compound; symmetry; system; method; density of states within about 0.4 eV of the Fermi level [states/eV per atom]
Ga3Al3N5P; P3m1; neutral interstitial N, 36-atom cell; PBEsol; 0.079
HfTi2Nb3N6; Pmm2; -; r2SCAN; 0.375
Si2GeSn; P3m1; -; MS2; 0.034
Mo2TaNbO8; Cmm2; -; PBEsol; 0.408